According to r2SCAN, selenium replacing silicon at the Frank partial dislocation bordering an inserted extra plane in Si (silicon) [Fd3̄m, cubic] (Burgers vector 1/3⟨111⟩, line along ⟨110⟩, fault plane (111), core structure: 5/7 ring, with every atom fourfold, one defect per 15.4 Å of line) has a shortest interatomic distance to Se at the core in charge state 0 of 2.37 Å, a Löwdin charge on Se at the dislocation core in charge state 0 of -0.21 e, a distance of the lowest-energy site from the dislocation core centre, charge state 0 of 2.6 Å and a Voronoi excess volume, before segregation, of its most favourable core site at charge 0 of 5.0 %. At the r2SCAN level, Se on Ge's site at the 90° Shockley partial in Ge [Fd-3m] (Burgers vector 1/6⟨112⟩, line along ⟨110⟩, glide plane (111), core structure: glide set, with the double-period reconstruction, one defect per 16.1 Å of line) shows a shortest interatomic distance to Se at the core in charge state 0 of 2.51 Å, a Löwdin charge on Se at the dislocation core in charge state 0 of 0.00 e, a distance of the lowest-energy site from the dislocation core centre, charge state 0 of 0.8 Å and a Voronoi excess volume, before segregation, of its most favourable core site at charge 0 of 1.5 %.